CoNiH2 [P4/mmm] by AM05 -> net magnetic moment 0.3 μB per atom
TaW2 [P-3m1], (10-10) surface, 3.9 Å film by PBE -> surface energy 3.3 J/m²